Simulation summary

We ran SevenNet-l3i5 (machine-learned potential) on ordered Sn0.25Ge0.375Si0.375 (space group Amm2) and found that its ΔE_f is 0.11 eV/atom.
We ran r2SCAN meta-GGA on Al3NAs2 (space group P3m1) (on the lattice of Ga3NAs2) and found that its average nearest-neighbor distance is 2.191 angstrom and its average distance from the Al site to the atoms in its nearest-neighbour shell is 2.287 angstrom.
We ran HSE06 hybrid DFT on LiHfCoGe (space group F-43m) (on the lattice of LiHfIrGe) and found that its calculated band-gap energy is 1.58 eV.
We ran r2SCAN meta-GGA on YLuAl2O6 (space group P-3m1) (+2% uniaxial strain along [1-100]) and found that its mean lateral strain ε_lat is -0.622 %.
We ran HSE06 hybrid DFT on Hg7Al (space group Fm-3m) (on the lattice of Au7Al) and found that its calculated band-gap energy is 0.00 eV.
We ran r2SCAN meta-GGA on Cr3As2O8 (space group P-1) (remark: not the ground state) and found that its atomic volume is 12.8 Å^3/atom.
We ran MACE-MPA-0 (machine-learned potential) on Li8TiSnO8 (space group Amm2) and found that its lowest optical phonon frequency at Γ (imaginary shown as negative) is 113.3 1/cm.
When Zr2PdSi2 (space group Immm) is calculated with optB88-vdW, the N(E) within ~0.2 eV of E_F is 0.676 states/eV per atom.
We ran HSE06 hybrid DFT on Bi2TeO6 (space group Aea2) (-1.5% biaxial strain in the (001) plane) and found that its calculated direct gap E_g,dir is 2.874 eV.
When BaEuIrZn6 (space group P3m1) is calculated with r2SCAN meta-GGA, the atomic volume is 20.2 Å^3/atom.
We ran r2SCAN meta-GGA on ordered In0.5Ga0.5BAs2 (space group P1) and found that its calculated band-gap energy is 0.44 eV.
We ran r2SCAN+D3(BJ) on SnSSe (space group Pbcm) and found that its ΔE_f is -0.39 eV/atom.